Calculated properties

r2SCAN+SOC gives a neutral vacancy on the Ga sublattice (VGa) in BaAu2AgGa in I-4m2, No. 119 (25-atom simulation cell) a N(E) within ~0.4 eV of EF of 0.408 states/eV per atom.
GGA-PBEsol predicts that Sc4CuTe in P21/m, No. 11 has a N(E) within ~0.4 eV of EF of 1.113 states/eV per atom.
r2SCAN+rVV10 gives delta′-niobium nitride in P63/mmc, No. 194 a N(E) within ~0.4 eV of EF of 0.186 states/eV per atom.
r2SCAN meta-GGA predicts that a neutral Y interstitial in Y3PtAl3Si2 in P-62m (27-atom cell) has a N(E) within ~0.4 eV of EF of 0.383 states/eV per atom.
r2SCAN meta-GGA predicts that a neutral Mn antisite on the Mo site (MnMo) in Mo2CrMn3 in R-3m, No. 166 (24-atom simulation cell) (remark: doubtful) has a N(E) within ~0.4 eV of EF of 0.947 states/eV per atom, a near-EF spin polarization of -2.40 %, a total spin moment ms of the cell of 19.96 μ_B and a largest atomic spin magnetic moment of 3.559 μ_B.
r2SCAN+D3(BJ) predicts that MgZr3C2 in P63/mmc, No. 194 has a N(E) within ~0.4 eV of EF of 0.516 states/eV per atom.
HSE03 gives a neutral vanadium antisite on the Pd site in VPt2Pd in P4/mmm, No. 123 (32-atom simulation cell) a N(E) within ~0.4 eV of EF of 0.444 states/eV per atom, a near-EF spin polarization of 27.49 %, a total spin moment ms of the cell of 16.41 μ_B and a largest atomic spin magnetic moment of 1.944 μ_B.
vdW-DF-C09 predicts that substitutional Zr on the Y site (ZrY) (7-fold site) in Y4Ir2Pd in R-3m, No. 166 (sublattice concentration 1/16) has a N(E) within ~0.4 eV of EF of 0.563 states/eV per atom.
vdW-DF-cx gives substitutional Ta on the Ir site (TaIr) (13-fold site) in Ir3Si in I4/mcm, No. 140 (sublattice concentration 1/24) a N(E) within ~0.4 eV of EF of 0.554 states/eV per atom.
HSE06 hybrid DFT predicts that VCu4Ru4 in I4/mmm, No. 139 has a N(E) within ~0.4 eV of EF of 0.611 states/eV per atom.
GGA-PBEsol predicts that GaGe2Sb in I-42d, No. 122 has a N(E) within ~0.4 eV of EF of 0.073 states/eV per atom, a shear modulus (VRH average) of 34.15 GPa, a Young's modulus E in the Hill approximation of 85.10 GPa, an elastic stiffness coefficient c11 of 87.90 GPa, an elastic stiffness coefficient c12 of 40.50 GPa and an elastic stiffness coefficient c13 of 39.01 GPa.
r2SCAN meta-GGA predicts that In7Al in Fm-3m (remark: doubtful) has a N(E) within ~0.4 eV of EF of 0.548 states/eV per atom.